Compound; Symmetry; Method; E_f [eV atom⁻¹]
Mn2Fe3Cr(PO4)6; P1; r2SCAN+U; -2.24
Mg4 Pt1 Si2; R-3m, rhombohedral; DFT (r2SCAN); -0.36
Co2 Rh1 S4; Imma, orthorhombic; DFT (r2SCAN); -0.57
Br6 In1 Na2 Y1; R3, rhombohedral; r2SCAN+rVV10; -1.70
Ga1 Rh3 Ti2; P-3m1, trigonal; DFT (r2SCAN); -0.86
Mn1 Si3 Ta4; I4/mcm, tetragonal; DFT (r2SCAN); -0.58
MgAu6In; I4/mmm; DFT (r2SCAN); -0.24
Mo3 Ru1 V6; P2_1/m, monoclinic; DFT (r2SCAN); -0.21
C1 La1 Na2 O7 P1; P2_1/m, monoclinic; DFT (r2SCAN); -2.53
Cm2AuP2O; C2/m, monoclinic; DFT (r2SCAN); -1.76
Y3Cu2; Cmmm; DFT (r2SCAN); -0.16
CsNaWS4; P21/m; r2SCAN+rVV10; -1.09
O8 P2 Rb3 V1; P-3m1, trigonal; r2SCAN+U; -2.54
Ta6Co16Si7 G phase; -; DFT (r2SCAN); -0.48
Be2 F8 Rb3 Tl1; P-3m1, trigonal; DFT (r2SCAN); -3.10
Fe1 Ga1 Ni1; P3m1, trigonal; DFT (r2SCAN); -0.23